Q: What does r2SCAN meta-GGA give for AuSiSb (space group R3m)?
A: The total magnetic moment per atom is 0.0 μ_B/atom.

Task: estimate the DFT (PBE) result for Sn₃WO₆ (space group R3).
Answer: total magnetic moment per atom 0.0 μ_B/atom

Task: estimate the r2SCAN+rVV10 result for BaAg₂GeS₄ (space group I-42m).
Answer: total magnetic moment per atom 0.0 μ_B/atom

Task: estimate the DFT (PBEsol) result for BaGaO(BO₃) (space group P3).
Answer: total magnetic moment per atom 0.0 μ_B/atom

Q: What does r2SCAN+rVV10 give for Cs₅CuI₄ (space group P4/m)?
A: The total magnetic moment per atom is 0.0 μ_B/atom.

Q: What does r2SCAN meta-GGA give for MnThSe3 (space group Cmcm)?
A: The total magnetic moment per atom is 0.0 μ_B/atom.

Q: What does DFT (PBEsol) give for NaNiSb₂ (space group P-3m1)?
A: The total magnetic moment per atom is 0.0 μ_B/atom.

Q: What does r2SCAN meta-GGA give for Mg₃Al₂O₆ (space group C2/m)?
A: The total magnetic moment per atom is 0.0 μ_B/atom.

Q: What does r2SCAN+rVV10 give for Sc₃Be₂Si₂As (space group P-6m2)?
A: The total magnetic moment per atom is 0.0 μ_B/atom.

Task: estimate the r2SCAN+rVV10 result for Cs₂(HF₂)Br (space group P4/mmm).
Answer: total magnetic moment per atom 0.0 μ_B/atom

Task: estimate the r2SCAN+rVV10 result for KAg₂SbS₄ (space group I-42m).
Answer: total magnetic moment per atom 0.0 μ_B/atom

Task: estimate the r2SCAN meta-GGA result for TlScS₂ (space group R-3m).
Answer: total magnetic moment per atom 0.0 μ_B/atom

Task: estimate the r2SCAN meta-GGA result for RaPdN₂ (space group P2/m).
Answer: total magnetic moment per atom 0.0 μ_B/atom

Q: What does r2SCAN meta-GGA give for VMoB₂ (space group Amm2)?
A: The total magnetic moment per atom is 0.0 μ_B/atom.

Q: What does r2SCAN meta-GGA give for ScOF (space group Imma)?
A: The total magnetic moment per atom is 0.0 μ_B/atom.

Task: estimate the r2SCAN+rVV10 result for PbBiO₂I (space group I4mm).
Answer: total magnetic moment per atom 0.0 μ_B/atom

Task: estimate the r2SCAN meta-GGA result for Li₃AgAl₄Te₈ (space group P-4).
Answer: total magnetic moment per atom 0.0 μ_B/atom

Q: What does r2SCAN+rVV10 give for Li₂HgOCl₂ (space group Cmc2₁)?
A: The total magnetic moment per atom is 0.0 μ_B/atom.

Task: estimate the r2SCAN meta-GGA result for K₂Tl₂V₂O₇ (space group P-3m1).
Answer: total magnetic moment per atom 0.0 μ_B/atom

Q: What does PBE0 give for TlGeBr2Cl (space group Cm)?
A: The total magnetic moment per atom is 0.0 μ_B/atom.

Q: What does r2SCAN+rVV10 give for IrTeCl (space group P4₂/mmc)?
A: The total magnetic moment per atom is 0.0 μ_B/atom.

Q: What does r2SCAN meta-GGA give for Mo₂CoP₃ (space group P6₃/mmc)?
A: The total magnetic moment per atom is 0.0 μ_B/atom.

Q: What does r2SCAN+rVV10 give for BaS₂ (space group I4/mcm)?
A: The total magnetic moment per atom is 0.0 μ_B/atom.

Q: What does r2SCAN meta-GGA give for ScMgRh₄Pb₂ (space group R-3m)?
A: The total magnetic moment per atom is 0.1 μ_B/atom.